Computed values

| Crystal | Case | Theory | Remark | Result |
|---|---|---|---|---|
| the reaction Si3H8* → SiH3SiHSiH3* + H* on Ni/Si-terminated NiSi(111) precovered with 1.9 dmap per nm² | 1.54 nm² cell, dmap: 1-dimethylamino-2-propoxide | harmonic transition-state theory on optB88-vdW//rev-vdW-DF2 | the same calculation in rev-vdW-DF2 missed its lab check on clean surfaces' barriers; the layer rearranges into a lower form than its reference; the layer has a lower arrangement that the search missed | log10 of the site-normalized backward rate constant in s⁻¹ at unit coverages, 300 °C 4.3 |
| dissociation of Ru(TMM)(CO)3* into Ru(CO)3* and TMM* on Ru(0001) | tmm: trimethylenemethane | harmonic transition-state theory on rev-vdW-DF2 | this method missed its lab check on barriers; a ligand is bound by another atom than usual; DFT didn't follow the whole path | log10 of the site-normalized backward rate constant in s⁻¹ at unit coverages, 300 °C -0.4 |
| the reaction hfac* + NH3* → Hhfac* + NH2* on Ir(100) | Hhfac: hexafluoroacetylacetone (enol), hfac: hexafluoroacetylacetonate | harmonic transition-state theory on r²SCAN+rVV10//rev-vdW-DF2 | the same calculation in rev-vdW-DF2 missed its lab check on barriers | log10 of the site-normalized backward rate constant in s⁻¹ at unit coverages, 300 °C 3.5 |
| elementary step O3* → O2* + O* on Rh(211) precovered with 1.7 cyclopentadienyl groups per nm² | A = 1.78 nm² | harmonic transition-state theory on optB88-vdW//rev-vdW-DF2 | the same calculation in rev-vdW-DF2 missed its lab check on clean surfaces' barriers; it may split as it lands; the search may have missed a lower arrangement of the layer; no saddle was found on the path | log10 of the site-normalized backward rate constant in s⁻¹ at unit coverages, 300 °C -10.8 |
| N2H4* → 2 NH2* on Cp-precovered Mo(321) (2.4 Cp/nm²) | A = 1.67 nm² | harmonic transition-state theory on RPBE//rev-vdW-DF2 | the layer rearranges into a lower form than its reference; the layer has a lower arrangement that the search missed | log10 of the site-normalized backward rate constant in s⁻¹ at unit coverages, 300 °C -19.5 |
| Si3H8* dissociation to SiH3SiH2* and SiH3* on Si-precovered, Si-terminated Mo3Si(110) (8.9 added atoms/nm²) | A = 1.35 nm² | harmonic transition-state theory on RPBE//rev-vdW-DF2 | - | log10 of the site-normalized backward rate constant in s⁻¹ at unit coverages, 300 °C -5.9; log10 of the probability of reaction per surface impingement from the gas at 300 °C -15.3 |
| the reaction SiH2Cl2* → SiH2Cl* + Cl* on Co/Si-terminated CoSi(100) precovered with 1.9 (EtCp) per nm² | 1.56 nm² cell | harmonic transition-state theory on RPBE//rev-vdW-DF2 | the barrier may be too high, as the path starts above the reactants' lowest state | log10 of the site-normalized backward rate constant in s⁻¹ at unit coverages, 300 °C 6.0; log10 of the reactive sticking probability at 300 °C, assuming no blocking by the layer -4.4 |
| SiH2Cl2* dissociation to SiH2Cl* + Cl* on the (10-12) face of Si-terminated NbSi2 carrying 7.8 CH3 per nm² | A = 1.53 nm² | harmonic transition-state theory on optB88-vdW//rev-vdW-DF2 | the same calculation in rev-vdW-DF2 missed its lab check on clean surfaces' barriers; the surface itself rearranges; the layer rearranges into a higher form than its reference, and a lower one may exist; may include a further rebuilding of the surface | log10 of the site-normalized backward rate constant in s⁻¹ at unit coverages, 300 °C 1.5 |
| reaction NH* → H* + N* on Al/Ni-terminated NiAl(110) precovered with 7.5 Al(CH3) per nm² | A = 0.94 nm² | harmonic transition-state theory on optB88-vdW//rev-vdW-DF2 | the same calculation in rev-vdW-DF2 missed its lab check on clean surfaces' barriers; the barrier may be too high, as the path starts above the reactants' lowest state; the surface itself rearranges; the layer rearranges into a higher form than its reference, and a lower one may exist | log10 of the site-normalized backward rate constant in s⁻¹ at unit coverages, 300 °C -4.5 |